wurtzite Zn0.67Mg0.33O with Y on 4.17% of the cation sites and compensating vacancies on 2.08% of the cation sites, stress-free, one quasi-random Zn29Mg16Y2O48 cell, single domain by r2SCAN meta-GGA (remark: not checked against measurements) → piezoelectric modulus e$_{33}$ 1.61 C/m², piezoelectric modulus e$_{31}$ -0.54 C/m², piezoelectric modulus e$_{15}$ -0.39 C/m², piezoelectric modulus e$_{31}$,f of a laterally clamped film -1.50 C/m²
wurtzite AlN with Zn on 8.33% of the cation sites and Zr on 8.33% of the cation sites, (0001) film at -1% biaxial strain, one quasi-random Al40Zn4Zr4N48 cell, single domain by r²SCAN+rVV10 (remark: not checked against measurements) → piezoelectric modulus e$_{33}$ 1.56 C/m², piezoelectric modulus e$_{31}$ -0.72 C/m², piezoelectric modulus e$_{15}$ -0.41 C/m², piezoelectric modulus e$_{31}$,f of a laterally clamped film -1.26 C/m²